Q: What does r²SCAN+rVV10 give for a freestanding (010)-oriented monoclinic HfO₂ (P21/c) thin film with a thickness of 6 cation layers (2 HCl(ads) per side per cell, cell area 26 Å²) (remark: not checked against measurements)?
A: The average bond distance in metal layer 1 counting inward from the surface (mean of top and bottom) is 2.195 Å, the average bond distance in metal layer 2 counting inward from the surface (mean of top and bottom) is 2.129 Å and the average bond distance in metal layer 3 counting inward from the surface (mean of top and bottom) is 2.126 Å.

Q: What does r²SCAN+rVV10 give for an unsupported (010) nanosheet comprising 8 cationic layers of antipolar Pbca-ZrO₂ (indices based on a 10.1 × 5.3 × 5.1 Å unit cell, bare surfaces) (remark: not checked against measurements)?
A: The average bond distance in metal layer 1 counting inward from the surface (mean of top and bottom) is 2.061 Å, the average bond distance in metal layer 2 counting inward from the surface (mean of top and bottom) is 2.141 Å, the average bond distance in metal layer 3 counting inward from the surface (mean of top and bottom) is 2.149 Å and the average bond distance in metal layer 4 counting inward from the surface (mean of top and bottom) is 2.150 Å.

Task: estimate the r²SCAN+rVV10 result for a free-standing Hf₀.₅Zr₀.₅O₂ slab (parent phase: polar orthorhombic Pca21, orientation: (111), cation layers: 6) (polar axis: c, ordering: alternate Hf and Zr planes, adsorbates: none) (remark: not checked against measurements).
Answer: average bond distance in metal layer 1 counting from the positively polarised surface 2.109 Å, average bond distance in metal layer 2 counting from the positively polarised surface 2.129 Å, average bond distance in metal layer 3 counting from the positively polarised surface 2.131 Å, average bond distance in metal layer 4 counting from the positively polarised surface 2.130 Å, average bond distance in metal layer 5 counting from the positively polarised surface 2.132 Å and average bond distance in metal layer 6 counting from the positively polarised surface 2.115 Å

Q: What does r²SCAN+rVV10 give for a free-standing (001)-cut membrane of rutile-structured TiO₂ (P42/mnm) comprising 10 cationic layers (2×2 cell, with 2 × (O replaced by 2 F) on each face per 84 Å² cell) (remark: not checked against measurements)?
A: The average bond distance in metal layer 1 counting inward from the surface (mean of top and bottom) is 1.829 Å, the average bond distance in metal layer 2 counting inward from the surface (mean of top and bottom) is 1.915 Å, the average bond distance in metal layer 3 counting inward from the surface (mean of top and bottom) is 1.936 Å, the average bond distance in metal layer 4 counting inward from the surface (mean of top and bottom) is 1.941 Å and the average bond distance in metal layer 5 counting inward from the surface (mean of top and bottom) is 1.943 Å.